{"compound": "antipolar orthorhombic (Pbca) ZrO2 with Y on 12.5% of the cation sites and compensating vacancies on 3.12% of the O sites, with the dopants filling adjacent cation planes in turn, normal to the polar phase's a axis", "system": "fully relaxed Zr28Y4O62 supercell", "method": "r2SCAN", "minimum pseudocubic lattice parameter [Å]": 5.106, "b_pc (a_pc ≤ b_pc ≤ c_pc) [Å]": 5.142, "longest pseudocubic lattice parameter [Å]": 5.275}
{"compound": "monoclinic (P21/c) Hf0.5Zr0.5O2 with Er on 6.25% of the cation sites and compensating vacancies on 1.56% of the O sites", "system": "clamped to the polar phase's (001) plane at +2% biaxial strain, in its own lowest orientation, one quasi-random Hf15Zr15Er2O63 cell", "method": "r2SCAN+rVV10", "remark": "not checked against measurements", "minimum pseudocubic lattice parameter [Å]": 5.156, "b_pc (a_pc ≤ b_pc ≤ c_pc) [Å]": 5.160, "longest pseudocubic lattice parameter [Å]": 5.366}
{"compound": "tetragonal (P42/nmc) ZrO2 with Sn on 37.5% of the cation sites", "system": "stress-free, one quasi-random Zr20Sn12O64 cell", "method": "LDA", "remark": "not checked against measurements", "minimum pseudocubic lattice parameter [Å]": 5.038, "b_pc (a_pc ≤ b_pc ≤ c_pc) [Å]": 5.042, "longest pseudocubic lattice parameter [Å]": 5.233}
{"compound": "co-substituted orthorhombic HfO2 (space group Pbcn, No. 60) with 6.25% Al occupancy of the cation sites and 3.12% F occupancy of the anion sites", "system": "stress-free, Hf30Al2O62F2 SQS supercell, one configuration", "method": "r2SCAN", "remark": "not checked against measurements", "minimum pseudocubic lattice parameter [Å]": 4.882, "b_pc (a_pc ≤ b_pc ≤ c_pc) [Å]": 5.192, "longest pseudocubic lattice parameter [Å]": 5.709}
{"compound": "La-doped tetragonal (P42/nmc) Hf0.5Zr0.5O2 with La on 12.5% of cation sites and compensating vacancies on 3.12% of O sites", "system": "stress-free, Hf14Zr14La4O62 SQS supercell, one configuration", "method": "r2SCAN", "remark": "not checked against measurements; the tetragonal cell is distorted, and is tetragonal only on average", "minimum pseudocubic lattice parameter [Å]": 5.171, "b_pc (a_pc ≤ b_pc ≤ c_pc) [Å]": 5.188, "longest pseudocubic lattice parameter [Å]": 5.189}
{"compound": "t-phase Hf0.5Zr0.5O2 (space group P42/nmc) with 3.12 cation% Al and 3.12 cation% Ta", "system": "stress-free, Hf15Zr15AlTaO64 SQS supercell, one configuration", "method": "r2SCAN", "remark": "not checked against measurements", "minimum pseudocubic lattice parameter [Å]": 5.069, "b_pc (a_pc ≤ b_pc ≤ c_pc) [Å]": 5.075, "longest pseudocubic lattice parameter [Å]": 5.223}
{"compound": "(Y, Ce)-codoped ZrO2 in the antipolar Pbca structure (6.25% and 3.12% cation substitution, respectively, with compensating vacancies at 1.56% of O sites)", "system": "stress-free, Zr29Y2CeO63 SQS supercell, one configuration", "method": "r2SCAN", "minimum pseudocubic lattice parameter [Å]": 5.083, "b_pc (a_pc ≤ b_pc ≤ c_pc) [Å]": 5.145, "longest pseudocubic lattice parameter [Å]": 5.287}
{"compound": "Al-doped tetragonal (P42/nmc) Hf0.5Zr0.5O2 with Al on 12.5% of cation sites and compensating vacancies on 3.12% of O sites", "system": "on a (001) polar-phase template at 0% epitaxial strain, in its own energetically favored orientation, one Hf14Zr14Al4O62 quasirandom configuration", "method": "r2SCAN+rVV10", "remark": "not checked against measurements; the tetragonal cell is distorted, and is tetragonal only on average", "minimum pseudocubic lattice parameter [Å]": 4.997, "b_pc (a_pc ≤ b_pc ≤ c_pc) [Å]": 5.045, "longest pseudocubic lattice parameter [Å]": 5.228}
{"compound": "monoclinic (P21/c) Hf0.5Zr0.5O2 with La on 6.25% of the cation sites and Ta on 6.25% of the cation sites", "system": "clamped to the polar phase's (001) plane at 0% biaxial strain, in its own lowest orientation, one quasi-random Hf14Zr14La2Ta2O64 cell", "method": "r2SCAN+rVV10", "remark": "not checked against measurements", "minimum pseudocubic lattice parameter [Å]": 5.079, "b_pc (a_pc ≤ b_pc ≤ c_pc) [Å]": 5.272, "longest pseudocubic lattice parameter [Å]": 5.280}
{"compound": "La-W co-doped m-HfO2 (P21/c), 12.5 cat% La and 6.25 cat% W", "system": "stress-free, Hf26La4W2O64 SQS supercell, one configuration", "method": "PBEsol", "remark": "not checked against measurements; the monoclinic phase is strongly distorted", "minimum pseudocubic lattice parameter [Å]": 5.148, "b_pc (a_pc ≤ b_pc ≤ c_pc) [Å]": 5.193, "longest pseudocubic lattice parameter [Å]": 5.447}
{"compound": "Ge-substituted ZrO2 in the antipolar orthorhombic Pbca structure (3.12% of cation sites) with uncompensated vacancies on 1.56% of the O sublattice", "system": "stress-free, Zr31GeO63 SQS supercell, one configuration", "method": "r2SCAN+rVV10", "remark": "not checked against measurements", "minimum pseudocubic lattice parameter [Å]": 5.027, "b_pc (a_pc ≤ b_pc ≤ c_pc) [Å]": 5.098, "longest pseudocubic lattice parameter [Å]": 5.268}
{"compound": "antipolar orthorhombic HfO2 (space group Pbca) in which niobium substitutes for 6.25% of the cations and nitrogen for 3.12% of the anions", "system": "stress-free, Hf30Nb2O62N2 SQS supercell, one configuration", "method": "LDA", "remark": "not checked against measurements", "minimum pseudocubic lattice parameter [Å]": 4.942, "b_pc (a_pc ≤ b_pc ≤ c_pc) [Å]": 4.997, "longest pseudocubic lattice parameter [Å]": 5.174}
{"compound": "tetragonal P42/nmc HfO2 with Ce substituting 6.25% of the cations", "system": "on a (111) polar-phase template at -2% epitaxial strain, in its own energetically favored orientation, one Hf30Ce2O64 quasirandom configuration", "method": "LDA", "remark": "not checked against measurements; the tetragonal cell is distorted, and is tetragonal only on average", "minimum pseudocubic lattice parameter [Å]": 5.082, "b_pc (a_pc ≤ b_pc ≤ c_pc) [Å]": 5.088, "longest pseudocubic lattice parameter [Å]": 5.211}
{"compound": "tetragonal P42/nmc HfO2 with Ce substituting 6.25% of the cations", "system": "stress-free, Hf30Ce2O64 SQS supercell, one configuration", "method": "HSE06", "remark": "not checked against measurements", "minimum pseudocubic lattice parameter [Å]": 5.079, "b_pc (a_pc ≤ b_pc ≤ c_pc) [Å]": 5.082, "longest pseudocubic lattice parameter [Å]": 5.204}
{"compound": "Gd-doped tetragonal (P42/nmc) Hf0.5Zr0.5O2 with Gd on 6.25% of cation sites and compensating vacancies on 1.56% of O sites", "system": "on a (001) polar-phase template at +3% epitaxial strain, in its own energetically favored orientation, one Hf15Zr15Gd2O63 quasirandom configuration", "method": "PBEsol", "remark": "not checked against measurements; the tetragonal cell is distorted, and is tetragonal only on average", "minimum pseudocubic lattice parameter [Å]": 5.028, "b_pc (a_pc ≤ b_pc ≤ c_pc) [Å]": 5.204, "longest pseudocubic lattice parameter [Å]": 5.417}
{"compound": "tetragonal (P42/nmc) Hf0.75Zr0.25O2 with Sc on 6.25% of the cation sites and compensating vacancies on 1.56% of the O sites", "system": "stress-free, one quasi-random Hf23Zr7Sc2O63 cell", "method": "r2SCAN+rVV10", "remark": "not checked against measurements", "minimum pseudocubic lattice parameter [Å]": 5.054, "b_pc (a_pc ≤ b_pc ≤ c_pc) [Å]": 5.055, "longest pseudocubic lattice parameter [Å]": 5.154}
{"compound": "tetragonal (P42/nmc) Hf0.5Zr0.5O2 with Si on 6.25% of the cation sites", "system": "clamped to the polar phase's (001) plane at +1% biaxial strain, in its own lowest orientation, one quasi-random Hf15Zr15Si2O64 cell", "method": "LDA", "remark": "not checked against measurements; the tetragonal cell is distorted, and is tetragonal only on average", "minimum pseudocubic lattice parameter [Å]": 4.971, "b_pc (a_pc ≤ b_pc ≤ c_pc) [Å]": 5.029, "longest pseudocubic lattice parameter [Å]": 5.279}
{"compound": "aluminum-substituted tetragonal ZrO2 (P42/nmc) with a cation doping level of 12.5%, a compensating vacancy concentration of 3.12% of O sites and sequential dopant filling of adjacent cation layers parallel to (010) of the ferroelectric phase", "system": "fully relaxed Zr28Al4O62 supercell", "method": "r2SCAN", "remark": "not checked against measurements", "minimum pseudocubic lattice parameter [Å]": 5.039, "b_pc (a_pc ≤ b_pc ≤ c_pc) [Å]": 5.084, "longest pseudocubic lattice parameter [Å]": 5.159}
{"compound": "antipolar orthorhombic Hf0.5Zr0.5O2 (space group Pbca) in which gadolinium substitutes for 6.25% of the cations and fluorine for 3.12% of the anions", "system": "stress-free, Hf15Zr15Gd2O62F2 SQS supercell, one configuration", "method": "r2SCAN", "remark": "not checked against measurements", "minimum pseudocubic lattice parameter [Å]": 5.050, "b_pc (a_pc ≤ b_pc ≤ c_pc) [Å]": 5.111, "longest pseudocubic lattice parameter [Å]": 5.272}
{"compound": "antipolar Pbca-ZrO2 with 12.5% of the host cations replaced by lutetium and 12.5% by tantalum", "system": "stress-free, Zr24Lu4Ta4O64 SQS supercell, one configuration", "method": "r2SCAN", "remark": "not checked against measurements", "minimum pseudocubic lattice parameter [Å]": 5.042, "b_pc (a_pc ≤ b_pc ≤ c_pc) [Å]": 5.100, "longest pseudocubic lattice parameter [Å]": 5.261}
{"compound": "tetragonal (P42/nmc) Hf0.5Zr0.5O2 with Eu on 6.25% of the cation sites and compensating vacancies on 1.56% of the O sites", "system": "stress-free, one quasi-random Hf15Zr15Eu2O63 cell", "method": "PBEsol", "remark": "not checked against measurements", "minimum pseudocubic lattice parameter [Å]": 5.090, "b_pc (a_pc ≤ b_pc ≤ c_pc) [Å]": 5.097, "longest pseudocubic lattice parameter [Å]": 5.165}
{"compound": "orthorhombic antipolar HfO2 (space group No. 61, Pbca) containing titanium on 12.5% of its cation sites", "system": "stress-free, Hf28Ti4O64 SQS supercell, one configuration", "method": "PBEsol", "remark": "not checked against measurements", "minimum pseudocubic lattice parameter [Å]": 4.952, "b_pc (a_pc ≤ b_pc ≤ c_pc) [Å]": 5.017, "longest pseudocubic lattice parameter [Å]": 5.186}
{"compound": "La-Ta co-doped m-Hf0.5Zr0.5O2 (P21/c), 3.12 cat% La and 3.12 cat% Ta", "system": "stress-free, Hf15Zr15LaTaO64 SQS supercell, one configuration", "method": "r2SCAN+rVV10", "remark": "not checked against measurements", "minimum pseudocubic lattice parameter [Å]": 5.124, "b_pc (a_pc ≤ b_pc ≤ c_pc) [Å]": 5.224, "longest pseudocubic lattice parameter [Å]": 5.273}
{"compound": "orthorhombic antipolar Hf0.5Zr0.5O2 (space group No. 61, Pbca) containing cerium on 6.25% of its cation sites", "system": "on a (001) polar-phase template at -2% epitaxial strain, in its own energetically favored orientation, one Hf15Zr15Ce2O64 quasirandom configuration", "method": "r2SCAN+rVV10", "remark": "not checked against measurements", "minimum pseudocubic lattice parameter [Å]": 4.965, "b_pc (a_pc ≤ b_pc ≤ c_pc) [Å]": 5.165, "longest pseudocubic lattice parameter [Å]": 5.266}